{"formula": "Cd2SeS", "sg": "P-4m2", "xc": "hybrid DFT (HSE06)", "net magnetic moment μ [Bohr magnetons per atom]": 0.00}
{"formula": "trigonal Al2Ru3Sc", "sg": "P-3m1", "xc": "r2SCAN, with independent particles", "film extinction coefficient at 193 nm": 2.22, "optical constant n of the film at a wavelength of 193 nm": 1.40}
{"formula": "aluminate sodalite Al6Cd4O12Te(110)", "xc": "DFT (r2SCAN)", "surface energy [J m⁻²]": 1.32}
{"formula": "La3YO6", "sg": "R-3", "xc": "hybrid DFT (HSE06)", "formation enthalpy [eV/atom]": -3.58}
{"formula": "monoclinic Zn3MgO4", "sg": "Cm", "xc": "B3LYP, of the electrons alone, at long wavelengths", "optical anisotropy Δn": 0.015, "refractive index (RI)": 1.867}
{"formula": "chalcopyrite CdGeAs2", "sg": "I-42d", "xc": "hybrid DFT (HSE06)", "formation enthalpy [eV/atom]": -0.14, "experimental value": "formation enthalpy = -64.8 kJ/mol, or -0.168 eV/atom"}
{"formula": "orthorhombic Ni2Sc3Si3", "sg": "Cmcm", "xc": "DFT (r2SCAN)", "electrical resistivity at 300 K [μΩ cm]": 41.5}
{"formula": "monoclinic Zr5HfN4", "sg": "C2/m", "xc": "linear response in r2SCAN", "dimensionless e-ph coupling constant": 0.60}
{"formula": "HgIn2O4", "sg": "Fd-3m", "case": "(100) surface", "xc": "DFT (r2SCAN)", "VBM depth below vacuum [eV]": 5.99}
{"formula": "orthorhombic Ho3PbTe2", "sg": "Immm", "xc": "r2SCAN+rVV10, with independent particles", "film extinction coefficient at 365 nm": 1.70, "optical constant n of the film at a wavelength of 365 nm": 2.60}
{"formula": "Y12Ni6In", "sg": "Im-3", "case": "(110) surface", "xc": "DFT (r2SCAN)", "WF [eV]": 3.49}
{"formula": "rhombohedral Ga4ZnAs4S", "sg": "R3m", "xc": "Boltzmann equation in r2SCAN+rVV10", "fraction of the phonon thermal conductivity carried by interband tunneling at room temperature (r2SCAN BTE) [%]": 0.84, "r2SCAN Boltzmann-transport lattice thermal conductivity anisotropy (highest/lowest direction) at room temperature": 1.26, "κ_lat along the lowest-conductivity axis (T = 300 K, BTE, r²SCAN) [W m-1 K-1]": 19.58, "mean relative spectral width of the phonon modes at room temperature from Boltzmann transport theory at the r²SCAN level [%]": 1.05, "BTE-calculated mean phonon thermal conductivity κph at room temperature using the r²SCAN functional [W m-1 K-1]": 22.97, "orientationally averaged lattice contribution to the thermal conductivity for a crystallite size of 20 nm at room temperature (vdW-corrected r2SCAN) [W m-1 K-1]": 4.22}